DFT results

Ga vacancy near the Al2O3/As-terminated In0.5Ga0.5As(001) interface, 2.4 Å deep in In0.5Ga0.5As at the lower interface 2, As-terminated In0.5Ga0.5As(001)/Al2O3, 4 As neighbours
functional: HSE06
remark: one site in one model; one charge is only metastable; not converged with the cell's size; this method missed its lab check
thermodynamic charge transition level ε(-2/-3) referenced to the In0.5Ga0.5As valence band maximum: 0.74 eV
EC − Et (-2/-3, In0.5Ga0.5As): -0.22 eV
-2/-3 CTL referenced to the VBM of amorphous Al2O3: 4.32 eV
Ec − E(-2/-3), amorphous Al2O3: 1.11 eV

P vacancy point defect near the junction of InP(001) and In0.5Ga0.5As lattice-coherent with it in the plane, within InP, 2.3 Å from interface no. 1
functional: HISS
remark: one site in one model; a metastable level in HSE06; the same calculation in HSE06 missed its lab check
thermodynamic charge transition level ε(+3/+2) referenced to the In0.5Ga0.5As valence band maximum: 0.14 eV
thermodynamic charge transition level ε(0/-1) referenced to the In0.5Ga0.5As valence band maximum: 0.76 eV